{"compound": "low-density amorphous InGaZnO4 (5.24 g/cm³)", "system": "O atom (neighbours Zn at 2.00 Å (which has 5 O), In at 2.04 Å (5 O), In at 2.05 Å (5 O)), quenched structure 2, no defects, broadening of 1 eV, energy axis shifted so the ZnO peak matches experiment", "method": "r²SCAN with a full core hole", "remark": "such values missed their lab check; a learned potential made the glass", "E_onset (O K-edge, σ = 0.25 Mb) [eV]": 531.07, "centroid energy of the O K-edge absorption spectrum between 528 and 548 eV [eV]": 538.45, "1st peak energy in O K-XANES (of 3 peaks) [eV]": 533.3, "O K-edge NEXAFS peak energy (2nd peak out of 3) [eV]": 536.9, "O K-edge photoabsorption peak location (no. 3 of 3) [eV]": 541.9}
{"compound": "a-InGaZnO (In:Ga:Zn = 1:1:2)", "system": "O atom (neighbours Ga at 1.82 Å (which has 4 O), Zn at 1.92 Å (4 O), Zn at 1.95 Å (3 O); 3.47 Å from the defect) at an O vacancy (charge 0; the missing O was bonded to 2 In and 2 Zn; nearest metals Zn at 1.7 Å, In at 2.2 Å, In at 2.6 Å, Zn at 3.0 Å and Ga at 3.1 Å), 1 eV broadening applied, energy calibrant: measured ZnO peak", "method": "r²SCAN with a full core hole", "remark": "such values missed their lab check; a learned potential made the glass", "E_onset (O K-edge, σ = 0.25 Mb) [eV]": 532.03, "centroid energy of the O K-edge absorption spectrum between 528 and 548 eV [eV]": 538.84, "1st peak energy in O K-XANES (of 2 peaks) [eV]": 535.0, "O K-edge NEXAFS peak energy (2nd peak out of 2) [eV]": 537.6}
{"compound": "amorphous In-Ga-O with In:Ga = 3:1", "system": "O atom (neighbours Ga at 1.81 Å (which has 4 O), Ga at 1.99 Å (5 O), In at 2.10 Å (6 O)), quenched structure 2, no defects, broadening of 1 eV, energy axis shifted so the ZnO peak matches experiment", "method": "r²SCAN with a full core hole", "remark": "such values missed their lab check; a learned potential made the glass", "E_onset (O K-edge, σ = 0.25 Mb) [eV]": 532.15, "centroid energy of the O K-edge absorption spectrum between 528 and 548 eV [eV]": 538.53, "1st peak energy in O K-XANES (of 3 peaks) [eV]": 534.8, "O K-edge NEXAFS peak energy (2nd peak out of 3) [eV]": 538.0, "O K-edge photoabsorption peak location (no. 3 of 3) [eV]": 540.1}
{"compound": "amorphous In-Zn-O with In:Zn = 1:1", "system": "O atom (neighbours Zn at 1.96 Å (which has 5 O), Zn at 1.97 Å (4 O), Zn at 2.04 Å (4 O), In at 2.17 Å (6 O)), quenched structure 2, no defects, broadening of 1 eV, energy axis shifted so the ZnO peak matches experiment", "method": "r²SCAN with half a core hole", "remark": "such values missed their lab check; a learned potential made the glass", "E_onset (O K-edge, σ = 0.25 Mb) [eV]": 531.78, "centroid energy of the O K-edge absorption spectrum between 528 and 548 eV [eV]": 538.81, "1st peak energy in O K-XANES (of 3 peaks) [eV]": 535.8, "O K-edge NEXAFS peak energy (2nd peak out of 3) [eV]": 539.0, "O K-edge photoabsorption peak location (no. 3 of 3) [eV]": 545.3}
{"compound": "amorphous Ga2O3 (a-Ga2O3)", "system": "O atom (of a hydroxyl; neighbours Ga at 1.92 Å (which has 4 O), Ga at 1.93 Å (5 O); H at 0.968 Å; 0.97 Å from the defect) at interstitial H (charge +1; as a hydroxyl; nearest metals Ga at 2.5 Å, Ga at 2.6 Å, Ga at 2.9 Å, Ga at 3.0 Å and Ga at 3.3 Å), 1 eV broadening applied, energy calibrant: measured ZnO peak", "method": "r²SCAN with half a core hole", "remark": "such values missed their lab check; a learned potential made the glass", "E_onset (O K-edge, σ = 0.25 Mb) [eV]": 535.01, "centroid energy of the O K-edge absorption spectrum between 528 and 548 eV [eV]": 540.35, "1st peak energy in O K-XANES (of 2 peaks) [eV]": 537.4, "O K-edge NEXAFS peak energy (2nd peak out of 2) [eV]": 542.8}
{"compound": "amorphous In-Ga-Zn oxide (In:Ga:Zn = 1:3:2)", "system": "O atom (neighbours Zn at 1.89 Å (which has 4 O), In at 2.03 Å (6 O), In at 2.18 Å (5 O)), defect-free, quenched sample 1, 1 eV broadening, energy scale calibrated to ZnO's measured peak", "method": "r²SCAN with half a core hole", "remark": "such values missed their lab check; a learned potential made the glass", "E_onset (O K-edge, σ = 0.25 Mb) [eV]": 531.29, "centroid energy of the O K-edge absorption spectrum between 528 and 548 eV [eV]": 538.48, "1st peak energy in O K-XANES (of 5 peaks) [eV]": 533.0, "O K-edge NEXAFS peak energy (2nd peak out of 5) [eV]": 535.1, "O K-edge photoabsorption peak location (no. 3 of 5) [eV]": 536.7, "O K-edge NEXAFS peak position (4th of 5) [eV]": 539.4}
{"compound": "a-InGaZnO (In:Ga:Zn = 3:1:1)", "system": "O atom (neighbours Ga at 1.89 Å (which has 5 O), In at 2.03 Å (4 O), In at 2.17 Å (5 O); 2.61 Å from the defect) at an O vacancy (charge +2; the missing O was bonded to 4 In; nearest metals In at 2.4 Å, Ga at 2.4 Å, In at 2.6 Å, In at 2.7 Å and In at 2.7 Å), 1 eV broadening applied, energy calibrant: measured ZnO peak", "method": "r²SCAN with half a core hole", "remark": "such values missed their lab check; a learned potential made the glass; the structure isn't a minimum in HSE06", "E_onset (O K-edge, σ = 0.25 Mb) [eV]": 531.21, "centroid energy of the O K-edge absorption spectrum between 528 and 548 eV [eV]": 538.38, "1st peak energy in O K-XANES (of 3 peaks) [eV]": 534.7, "O K-edge NEXAFS peak energy (2nd peak out of 3) [eV]": 538.8, "O K-edge photoabsorption peak location (no. 3 of 3) [eV]": 546.7}
{"compound": "a-InGaZnO (In:Ga:Zn = 5:1:3)", "system": "O atom (neighbours In at 2.07 Å (which has 5 O), In at 2.12 Å (6 O), In at 2.23 Å (5 O), In at 2.28 Å (5 O); 2.43 Å from the defect) at an O vacancy (charge +2; the missing O was bonded to 3 In; nearest metals In at 2.1 Å, In at 2.4 Å, In at 2.5 Å, Ga at 3.1 Å and Zn at 3.5 Å), 1 eV broadening applied, energy calibrant: measured ZnO peak", "method": "r²SCAN with half a core hole", "remark": "such values missed their lab check; a learned potential made the glass", "E_onset (O K-edge, σ = 0.25 Mb) [eV]": 531.32, "centroid energy of the O K-edge absorption spectrum between 528 and 548 eV [eV]": 538.78, "1st peak energy in O K-XANES (of 5 peaks) [eV]": 533.4, "O K-edge NEXAFS peak energy (2nd peak out of 5) [eV]": 535.2, "O K-edge photoabsorption peak location (no. 3 of 5) [eV]": 537.4, "O K-edge NEXAFS peak position (4th of 5) [eV]": 540.4}
{"compound": "amorphous In-Ga-Zn oxide (In:Ga:Zn = 1:1:4)", "system": "O atom (neighbours Ga at 1.86 Å (which has 4 O), Zn at 2.07 Å (4 O), Zn at 2.09 Å (4 O), In at 2.19 Å (5 O); 2.15 Å from the defect) at an O vacancy (charge 0; the missing O was bonded to 1 In, 1 Ga and 1 Zn; nearest metals In at 1.9 Å, Zn at 2.0 Å, Ga at 2.0 Å, Zn at 3.2 Å and Zn at 3.3 Å), 1 eV broadening, energy scale calibrated to ZnO's measured peak", "method": "LAK with a full core hole on r²SCAN geometries", "remark": "such values missed their lab check; a learned potential made the glass; it may ionize in a larger cell", "E_onset (O K-edge, σ = 0.25 Mb) [eV]": 531.66, "centroid energy of the O K-edge absorption spectrum between 528 and 548 eV [eV]": 538.72, "1st peak energy in O K-XANES (of 3 peaks) [eV]": 533.5, "O K-edge NEXAFS peak energy (2nd peak out of 3) [eV]": 538.2, "O K-edge photoabsorption peak location (no. 3 of 3) [eV]": 542.4}
{"compound": "a-InGaZnO (In:Ga:Zn = 3:1:2)", "system": "O atom (of a hydroxyl; neighbours In at 2.32 Å (which has 6 O), In at 2.34 Å (6 O), In at 2.36 Å (6 O); H at 0.972 Å; 0.97 Å from the defect) at interstitial H (charge +1; as a hydroxyl; nearest metals In at 2.6 Å, In at 2.6 Å, In at 2.7 Å, In at 3.1 Å and In at 3.3 Å), 1 eV broadening applied, energy calibrant: measured ZnO peak", "method": "r²SCAN with a full core hole", "remark": "such values missed their lab check; a learned potential made the glass", "E_onset (O K-edge, σ = 0.25 Mb) [eV]": 533.08, "centroid energy of the O K-edge absorption spectrum between 528 and 548 eV [eV]": 538.62, "1st peak energy in O K-XANES (of 3 peaks) [eV]": 535.1, "O K-edge NEXAFS peak energy (2nd peak out of 3) [eV]": 538.5, "O K-edge photoabsorption peak location (no. 3 of 3) [eV]": 540.6}
{"compound": "amorphous In2O3 (a-In2O3)", "system": "O atom (neighbours In at 2.10 Å (which has 6 O), In at 2.12 Å (6 O), In at 2.17 Å (6 O), In at 2.21 Å (5 O)), quenched structure 1, no defects, broadening of 1 eV, energy axis shifted so the ZnO peak matches experiment", "method": "LAK with a full core hole on r²SCAN geometries", "remark": "such values missed their lab check; a learned potential made the glass", "E_onset (O K-edge, σ = 0.25 Mb) [eV]": 531.94, "centroid energy of the O K-edge absorption spectrum between 528 and 548 eV [eV]": 538.35, "1st peak energy in O K-XANES (of 2 peaks) [eV]": 533.7, "O K-edge NEXAFS peak energy (2nd peak out of 2) [eV]": 539.4}
{"compound": "a-InGaZnO (In:Ga:Zn = 10:1:1)", "system": "O atom (neighbours In at 2.09 Å (which has 5 O), In at 2.15 Å (5 O), In at 2.31 Å (5 O), In at 2.51 Å (5 O); 2.47 Å from the defect) at an O vacancy (charge +2; the missing O was bonded to 4 In; nearest metals In at 2.2 Å, In at 2.5 Å, In at 2.6 Å, In at 2.6 Å and In at 3.7 Å), 1 eV broadening applied, energy calibrant: measured ZnO peak", "method": "r²SCAN with half a core hole", "remark": "such values missed their lab check; a learned potential made the glass", "E_onset (O K-edge, σ = 0.25 Mb) [eV]": 531.02, "centroid energy of the O K-edge absorption spectrum between 528 and 548 eV [eV]": 538.03, "1st peak energy in O K-XANES (of 3 peaks) [eV]": 533.2, "O K-edge NEXAFS peak energy (2nd peak out of 3) [eV]": 537.4, "O K-edge photoabsorption peak location (no. 3 of 3) [eV]": 545.3}
{"compound": "a-InGaZnO (In:Ga:Zn = 4:1:1)", "system": "O atom (neighbours Ga at 1.96 Å (which has 4 O), Zn at 2.01 Å (4 O), In at 2.05 Å (4 O); 1.81 Å from the defect) at an O vacancy (charge +2; the missing O was bonded to 3 In and 1 Ga; nearest metals Ga at 1.6 Å, In at 2.1 Å, In at 2.5 Å, In at 2.8 Å and In at 3.3 Å), 1 eV broadening applied, energy calibrant: measured ZnO peak", "method": "r²SCAN with a full core hole", "remark": "such values missed their lab check; a learned potential made the glass", "E_onset (O K-edge, σ = 0.25 Mb) [eV]": 531.18, "centroid energy of the O K-edge absorption spectrum between 528 and 548 eV [eV]": 538.58, "1st peak energy in O K-XANES (of 4 peaks) [eV]": 533.9, "O K-edge NEXAFS peak energy (2nd peak out of 4) [eV]": 538.6, "O K-edge photoabsorption peak location (no. 3 of 4) [eV]": 542.4, "O K-edge NEXAFS peak position (4th of 4) [eV]": 546.2}
{"compound": "a-InGaZnO (In:Ga:Zn = 5:1:6)", "system": "O atom (neighbours Zn at 2.02 Å (which has 4 O), In at 2.14 Å (5 O), Zn at 2.24 Å (5 O), In at 2.36 Å (6 O)), quenched structure 4, no defects, broadening of 1 eV, energy axis shifted so the ZnO peak matches experiment", "method": "LAK with a full core hole on r²SCAN geometries", "remark": "such values missed their lab check; a learned potential made the glass", "E_onset (O K-edge, σ = 0.25 Mb) [eV]": 531.22, "centroid energy of the O K-edge absorption spectrum between 528 and 548 eV [eV]": 537.79, "oxygen K-shell absorption peak energy E_p (only peak) [eV]": 535.3}
{"compound": "amorphous In-Zn-O with In:Zn = 1:3", "system": "mean spectrum of 8 random O atoms, quenched structure 3, no defects, broadening of 1 eV, energy axis shifted so the ZnO peak matches experiment", "method": "r²SCAN with half a core hole", "remark": "such values missed their lab check; a learned potential made the glass", "E_onset (O K-edge, σ = 0.25 Mb) [eV]": 531.70, "centroid energy of the O K-edge absorption spectrum between 528 and 548 eV [eV]": 538.67, "oxygen K-shell absorption peak energy E_p (only peak) [eV]": 536.9}
{"compound": "amorphous In-Ga-Zn oxide (In:Ga:Zn = 2:2:1)", "system": "hydroxyl's O at interstitial H (charge +1)", "method": "r²SCAN with half a core hole", "remark": "such values missed their lab check; a learned potential made the glass; some sites include a lasting rearrangement of the glass", "O K-edge XAS leading-edge position at a cross section of 0.25 Mb, averaged across 16 absorbing sites, with 1 eV broadening and energies calibrated to the measured ZnO peak [eV]": 533.71, "lower end of the range of oxygen K-edge onsets across 16 sites (defined at 0.25 Mb, 1 eV spectral broadening, energy axis calibrated with the measured ZnO peak) [eV]": 532.64, "16-site maximum of the O K-shell photoabsorption threshold E_th (0.25 Mb crossing, 1 eV smearing, calibrated to the experimental ZnO peak position) [eV]": 535.08, "spread (1 s.d.) of the X-ray absorption onset at the oxygen K edge among 16 sites [eV]": 0.58, "average O K-edge XAS onset for the 3 atoms with 1 Ga and 1 Zn nearest neighbors (σ_abs = 0.25 Mb, 1 eV broadening, calibrated against the measured peak of ZnO) [eV]": 534.01, "average O K-edge XAS onset for the 3 atoms with 1 In and 1 Ga nearest neighbors (σ_abs = 0.25 Mb, 1 eV broadening, calibrated against the measured peak of ZnO) [eV]": 533.61}